Calculated properties

FeCo$_{2}$Ni (space group No. 123) by EAM (force field) -> Voigt–Reuss–Hill shear modulus 57.15 GPa, VRH Young's modulus 153.3 GPa, second-order elastic constant C$_{11}$ 191.9 GPa, second-order elastic constant C$_{12}$ 145.0 GPa, second-order elastic constant C$_{13}$ 146.7 GPa, second-order elastic constant C$_{33}$ 190.3 GPa
Ti$_{4}$C$_{3}$N (space group No. 221) by PET-MAD-S 1.6 (machine-learned potential) -> Voigt–Reuss–Hill shear modulus 182.0 GPa, VRH Young's modulus 441.1 GPa, second-order elastic constant C$_{11}$ 530.9 GPa, second-order elastic constant C$_{12}$ 117.2 GPa, second-order elastic constant C$_{44}$ 167.1 GPa
CrFe$_{2}$B$_{3}$ (space group No. 38) by MACE-MPA-0 (machine-learned potential) -> Voigt–Reuss–Hill shear modulus 178.0 GPa, VRH Young's modulus 425.5 GPa
KAgMnS$_{2}$ (space group No. 119) by PET-OMat-S (machine-learned potential) (remark: not the ground state) -> Voigt–Reuss–Hill shear modulus 7.70 GPa, VRH Young's modulus 21.14 GPa, second-order elastic constant C$_{11}$ 60.42 GPa, second-order elastic constant C$_{12}$ 20.92 GPa, second-order elastic constant C$_{13}$ 14.89 GPa, second-order elastic constant C$_{33}$ 37.63 GPa
BiGaO$_{3}$ (space group No. 161) by DFT-LDA -> Voigt–Reuss–Hill shear modulus 57.06 GPa, VRH Young's modulus 150.8 GPa, second-order elastic constant C$_{11}$ 270.9 GPa, second-order elastic constant C$_{12}$ 147.7 GPa, second-order elastic constant C$_{13}$ 68.10 GPa
Pt7Ag (space group Fm-3m) by PET-OMat-S (machine-learned potential) -> Voigt–Reuss–Hill shear modulus 55.54 GPa, VRH Young's modulus 153.9 GPa, second-order elastic constant C$_{11}$ 268.6 GPa, second-order elastic constant C$_{12}$ 201.5 GPa, second-order elastic constant C$_{44}$ 77.79 GPa, Poisson's ratio (Voigt–Reuss–Hill average) 0.385
BiIn2GaO6 (space group R3) by DFT (PBE) -> Voigt–Reuss–Hill shear modulus 50.41 GPa, VRH Young's modulus 134.1 GPa, second-order elastic constant C$_{11}$ 234.0 GPa, second-order elastic constant C$_{12}$ 127.4 GPa, second-order elastic constant C$_{13}$ 79.82 GPa
Sn$_{2}$SeTe (space group No. 166) by PET-OMat-S (machine-learned potential) -> Voigt–Reuss–Hill shear modulus 18.40 GPa, VRH Young's modulus 48.31 GPa, second-order elastic constant C$_{11}$ 69.09 GPa, second-order elastic constant C$_{12}$ 22.95 GPa, second-order elastic constant C$_{13}$ 38.14 GPa, second-order elastic constant C$_{33}$ 51.01 GPa
CoAgCu (space group P3m1) by PET-OMat-S (machine-learned potential) -> Voigt–Reuss–Hill shear modulus 44.39 GPa, VRH Young's modulus 119.5 GPa, second-order elastic constant C$_{11}$ 214.3 GPa, second-order elastic constant C$_{12}$ 107.8 GPa, second-order elastic constant C$_{13}$ 78.05 GPa, second-order elastic constant C$_{33}$ 209.3 GPa
SiSn (space group No. 186) by DFT (PBE) -> Voigt–Reuss–Hill shear modulus 37.31 GPa, VRH Young's modulus 91.49 GPa, second-order elastic constant C$_{11}$ 111.4 GPa, second-order elastic constant C$_{12}$ 32.83 GPa, second-order elastic constant C$_{13}$ 21.40 GPa, second-order elastic constant C$_{33}$ 127.1 GPa
B1 scandium mononitride, in the HfN lattice by MACE-MPA-0 (machine-learned potential) -> Voigt–Reuss–Hill shear modulus 159.1 GPa, VRH Young's modulus 369.2 GPa, second-order elastic constant C$_{11}$ 365.2 GPa, second-order elastic constant C$_{12}$ 89.42 GPa, second-order elastic constant C$_{44}$ 174.9 GPa, Poisson's ratio (Voigt–Reuss–Hill average) 0.161
Hf$_{3}$InN$_{4}$ (space group No. 221) by SevenNet-l3i5 (machine-learned potential) -> Voigt–Reuss–Hill shear modulus 99.99 GPa, VRH Young's modulus 267.6 GPa, second-order elastic constant C$_{11}$ 469.9 GPa, second-order elastic constant C$_{12}$ 178.8 GPa, second-order elastic constant C$_{44}$ 77.45 GPa, Poisson's ratio (Voigt–Reuss–Hill average) 0.338
Na3PS4 (space group I-43m) by MACE-MPA-0+D3(BJ) (machine-learned potential) -> Voigt–Reuss–Hill shear modulus 9.22 GPa, VRH Young's modulus 25.14 GPa, second-order elastic constant C$_{11}$ 56.70 GPa, second-order elastic constant C$_{12}$ 17.67 GPa, second-order elastic constant C$_{44}$ 5.29 GPa, Poisson's ratio (Voigt–Reuss–Hill average) 0.363
Co$_{2}$AgCu (space group No. 10) by PET-OMat-S (machine-learned potential) -> Voigt–Reuss–Hill shear modulus 55.45 GPa, VRH Young's modulus 147.7 GPa, Poisson's ratio (Voigt–Reuss–Hill average) 0.331, polycrystalline longitudinal sound velocity 4.865 km s⁻¹, transverse acoustic velocity v$_{T}$ in polycrystalline form 2.443 km s⁻¹, Debye characteristic temperature from elastic data 347.6 K
alpha-sodium manganese dioxide (space group No. 12) by DFT (PBE) (remark: not the ground state) -> Voigt–Reuss–Hill shear modulus 55.02 GPa, VRH Young's modulus 135.0 GPa, Poisson's ratio (Voigt–Reuss–Hill average) 0.227, polycrystalline longitudinal sound velocity 6.225 km s⁻¹, transverse acoustic velocity v$_{T}$ in polycrystalline form 3.701 km s⁻¹, Debye characteristic temperature from elastic data 542.7 K
InGaS$_{2}$ (space group No. 186) by PET-MAD-S 1.6+D3(BJ) (machine-learned potential) -> Voigt–Reuss–Hill shear modulus 19.94 GPa, VRH Young's modulus 50.25 GPa, second-order elastic constant C$_{11}$ 95.06 GPa, second-order elastic constant C$_{12}$ 31.23 GPa, second-order elastic constant C$_{13}$ 12.93 GPa, second-order elastic constant C$_{33}$ 41.96 GPa